DFT results

Within MS-PBEl, N2Sc2Zr (No. 166) is found to have a DOS within ~0.4 eV of E_F of 0.508 states/eV per atom.
CaGe2MnRu (No. 119) was studied in PBEsol, where its DOS within ~0.2 eV of E_F equals 0.479 states/eV per atom, its spin polarization near E_F equals -8.08 %, its shear modulus (VRH average) equals 51.18 GPa, its VRH Young's modulus equals 132.2 GPa, its elastic stiffness coefficient c11 equals 154.5 GPa and its elastic stiffness coefficient c12 equals 82.90 GPa.
Li substituting for Ti in 1T-TiS2 (P-3m1) (1 in 9) was studied in r2SCAN+rVV10, where its energy of substitution equals 4.80 eV.
The (11-20) surface of KLaS2 (R-3m) (10.6 Å film) was studied in LDA (remark: doubtful: it includes the strain energy of another functional's geometry), where its specific surface energy equals 0.82 J/m².
Within r²SCAN, CuGa4Rh3(100) surface (No. 139) (4.0 Å film) is found to have a workfunction of 4.69 eV.
An O atom occupying a Cl lattice site (2-fold site) in Cl4MgTl2 (No. 12) (8.33% O) was studied in RS-DDH, where its calculated largest energy gap near the Fermi level equals 2.325 eV, its calculated energy of the lowest unoccupied state relative to the highest occupied state equals 2.286 eV, its net μ_spin per cell equals 1 Bohr magnetons and its highest spin moment of any atom equals 0.275 Bohr magnetons.
Au4LaMg2Zn(10-10) surface (No. 166) (5.2 Å film) was studied in PET-MAD-S 1.6 (machine-learned potential), where its specific surface energy equals 1.01 J/m².
A neutral Si vacancy (site 2 of 2) in a sheet of SiAs2 (48-atom cell, As-rich) was studied in r²SCAN, where its energy of formation equals 2.01 eV.
Within HSE12s, Br2HK (No. 140) is found to have a calculated electronic band gap of 5.64 eV.
HgPbTe2 (No. 123) was studied in WC (remark: doubtful: it includes the strain energy of another functional's geometry), where its formation energy referenced to the Fm-3m phases of PbTe and HgTe equals 57.53 meV per atom.
Within LDA, a thin film exposing the (001) face of Al5Se8 (about 10 Å thick) is found to have a workfunction of 5.92 eV.
Within HSE06, Mo2V7 (No. 12) is found to have a DOS within ~0.2 eV of E_F of 1.038 states/eV per atom.
CuNiYZn(11-20) surface (No. 160) (8.3 Å film) was studied in rMS-RPBEl (remark: doubtful: it includes the strain energy of another functional's geometry), where its specific surface energy equals 1.37 J/m².
Within r²SCAN, bismuth antimonate (BiSbO4) (No. 88) is found to have a ρ of 8.019 g/cc, a mean NN distance of 1.986 Å, an a of 5.334 Å, a lattice constant c of 11.49 Å and a Sb–neighbour distance averaged over the 4 closest atoms of 1.900 Å.
Within HSE06, CsS3Sn(110) surface (No. 2) (10.8 Å film) is found to have a specific surface energy of 0.14 J/m².
Within LDA, InNi2Zr2(110) surface (No. 65) (11.3 Å film) is found to have a DOS within ~0.2 eV of E_F of 0.872 states/eV per atom.